Calculated properties

[r2SCAN with semicore states] amorphous phase of InGaZnO4 (3 K/ps quench), Zn atom (bonded to 4 O at 1.95 to 2.07 Å), defect-free, quenched sample 2 (remark: such values missed their lab check; a learned potential made the glass): nuclear quadrupole coupling constant C_Q of ⁶⁷Zn = -21.4 MHz